Formula  Symmetry  Theory  Remark  Formation energy [eV atom⁻¹]
rhombohedral SnPtLa2O6  R-3  MACE-MPA-0 (machine-learned potential)  -  -2.3
orthorhombic NbScSr2O6  Amm2  PBE  -  -3.1
trigonal ordered Sn0.25Si1.75C  P3m1  LDA  doubtful: it includes the strain energy of another functional's geometry  0.1
trigonal NbMoW2S8  P3m1  PBE+D3(BJ)  -  -1.0